- FeAsTe [P2_1/c], -3% uniaxial strain along [010]: DFT-PBEsol elastic strain energy 15.46 meV atom⁻¹, uniaxial stress (tension positive) -9.680 GPa